Computed values

Q: What does HSE06 give for the (100) surface of Ba2ZrTiO6 [Fm-3m] (ending in ZrTiO4 over Ba2O2, from the bulk band edges)?
A: The valence band maximum below the vacuum level is 6.97 eV.

Task: estimate the HSE06 result for the (001) surface of BaAl2Se4 [Cccm] (ending in half a plane of Ba over Se, from the bulk band edges).
Answer: valence band maximum below the vacuum level 4.74 eV

Q: What does DD-RSH-CAM give for Te vacancy in MgCdTe2 [P3m1] (site 1a at 0 0 0.63) (remark: further charges may be stable)?
A: The trap level E<sub>t</sub> − E<sub>v</sub> (2+/0) is 1.41 eV, the trap depth E<sub>c</sub> − E<sub>t</sub> (2+/0) is 1.38 eV, the trap level E<sub>t</sub> − E<sub>v</sub> (0/2-) is 2.46 eV and the trap depth E<sub>c</sub> − E<sub>t</sub> (0/2-) is 0.33 eV.

Task: estimate the r2SCAN+rVV10 with HSE06 band edges result for a H interstitial in 3R-molybdenum disulphide (defect formation energy minimized over growth conditions).
Answer: formation energy (E<sub>F</sub> = E<sub>g</sub>/2) 2.06 eV

Q: What does r2SCAN with HSE06 band edges give for a Cl-for-O substitution in brannerite-type cadmium metavanadate [C2/m, #12] (Wyckoff position 4i (0.33, 0, 0.87)) (remark: further charges may be stable)?
A: The number of unpaired electrons (q = +1) is 0.00 and the number of unpaired electrons (q = 0) is 1.

Q: What does r2SCAN+rVV10 give for the (331) surface of vacancy-ordered double perovskite rubidium hexabromopalladate (terminated by 2 Br (out of RbBr<sub>3</sub>) over RbBr (out of RbBr<sub>3</sub>) and Pd, from the bulk band edges)?
A: The conduction band minimum below the vacuum level is 6.12 eV.

Task: estimate the r2SCAN with HSE06 band edges result for K on Ba's site in Ba3In2O6 [I4/mmm] (site 4e at 0 0 0.18) (remark: further charges may be stable).
Answer: number of unpaired electrons (q = 0) 1 and number of unpaired electrons (q = -1) 0.00

Q: What does r2SCAN+rVV10 give for the (100) surface of Ba<sub>2</sub>MgAl<sub>2</sub>As<sub>4</sub> [C2/m, #12] (terminated by As over Al)?
A: The mean in-plane tensile surface stress is 0.1 N/m.